DFT results

Q: What does rev-vdW-DF2 give for an ordered monolayer of the phosphonic acid C11H25O4P (R-PO(OH)2 → RPO3H* + ½ H2, R = 11-hydroxyundecyl) on bare Au(111) surface (3.43 molecules per nm², 1 per cell) (remark: this kind of calculation missed its lab check; such tilts were far too large; without the herringbone reconstruction)?
A: The tail-group tilt (from surface normal) is 53 degrees.

Task: estimate the rev-vdW-DF2 result for an ordered monolayer of the phosphonic acid C4H11O3P (R-PO(OH)2 → RPO3H* + ½ H2, R = butyl) on bare Ru(10-10) (4.36 molecules per nm², 1 per cell) (remark: this kind of calculation missed its lab check; such tilts were far too large).
Answer: tail-group tilt (from surface normal) 37 degrees

Q: What does rev-vdW-DF2 give for an ordered monolayer of the sulfonic acid C18H38O3S (R-SO3H → RSO3* + H*, R = octadecyl, H* on a surface anion) on bare MgO(100) surface (3.79 molecules per nm², 1 per cell) (remark: this kind of calculation missed its lab check; such tilts were far too large)?
A: The tail-group tilt (from surface normal) is 49 degrees.

Q: What does rev-vdW-DF2 give for an ordered monolayer of the carboxylic acid C5H10O2 (R-COOH → RCOO* + ½ H2, R = butyl) on clean θ-TaN(0001) slab terminated in Ta (4.48 molecules per nm², 1 per cell) (remark: this kind of calculation missed its lab check; such tilts were far too large; a carboxylate has bent over, and binds through its carbon too)?
A: The tail-group tilt (from surface normal) is 45 degrees.

Q: What does rev-vdW-DF2 give for an ordered monolayer of the amine C10H6F17N (R-NH2 → RNH2*, R = 1H,1H,2H,2H-perfluorodecyl) on bare Rh(111) (2.3 molecules per nm², 1 per cell) (remark: this kind of calculation missed its lab check; such tilts were far too large)?
A: The tail-group tilt (from surface normal) is 57 degrees.

Q: What does rev-vdW-DF2 give for an ordered monolayer of the alcohol C10H5F17O (R-OH → RO* + ½ H2, R = 1H,1H,2H,2H-perfluorodecyl) on bare W(110) (2.83 molecules per nm², 1 per cell) (remark: this kind of calculation missed its lab check; such tilts were far too large)?
A: The tail-group tilt (from surface normal) is 48 degrees.

Task: estimate the rev-vdW-DF2 result for an ordered monolayer of the carboxylic acid C12H24O2 (R-COOH → RCOO* + ½ H2, R = undecyl) on bare Ta(110) (4.35 molecules per nm², 1 per cell) (remark: this kind of calculation missed its lab check; such tilts were far too large; a carboxylate has bent over, and binds through its carbon too).
Answer: tail-group tilt (from surface normal) 38 degrees

Task: estimate the rev-vdW-DF2 result for an ordered monolayer of the phosphonic acid C6H7O3P (R-PO(OH)2 → RPO3H* + H*, R = phenyl, H* on a surface anion) on adsorbate-free rutile-type SnO<sub>2</sub>(110) (2.33 molecules per nm², 1 per cell) (remark: this kind of calculation missed its lab check; sensitive to the slab's thickness; such tilts were far too large; protons moved, so the layer isn't quite the equation's product).
Answer: tail-group tilt (from surface normal) 29 degrees

Task: estimate the rev-vdW-DF2 result for an ordered monolayer of the aminosilane C10H12F5NSi (O-H* + R-SiMe2(NMe2) → O-SiMe2R* + HNMe2, R = pentafluorophenyl) on 4H-SiC (0001) bearing a single OH on each uppermost Si atom (2.44 molecules per nm², 1 per cell) (remark: this kind of calculation missed its lab check; on the hexagonally stacked one of this polytype's two terraces; such tilts were far too large).
Answer: tail-group tilt (from surface normal) 48 degrees

Q: What does rev-vdW-DF2 give for an ordered monolayer of the phosphonic acid C4H11O3P (R-PO(OH)2 → RPO3H* + H*, R = butyl, H* on a surface anion) on clean β-Ga<sub>2</sub>O<sub>3</sub> (010) surface (1.46 molecules per nm², 1 per cell) (remark: this kind of calculation missed its lab check; such tilts were far too large; protons moved, so the layer isn't quite the equation's product)?
A: The tail-group tilt (from surface normal) is 101 degrees.

Q: What does rev-vdW-DF2 give for an ordered monolayer of the phosphonic acid C12H27O3P (R-PO(OH)2 → RPO3H* + ½ H2, R = dodecyl) on bare Pt(111) surface (3.75 molecules per nm², 1 per cell) (remark: this kind of calculation missed its lab check; such tilts were far too large)?
A: The tail-group tilt (from surface normal) is 50 degrees.

Task: estimate the rev-vdW-DF2 result for an ordered monolayer of the alkyne C14H26 (Ge-H* + R-C≡CH → Ge-CH=CHR*, R = dodecyl) on Ge(111):H (1 H per topmost Ge) (3.61 molecules per nm², 1 per cell) (remark: this kind of calculation missed its lab check; such tilts were far too large).
Answer: tail-group tilt (from surface normal) 52 degrees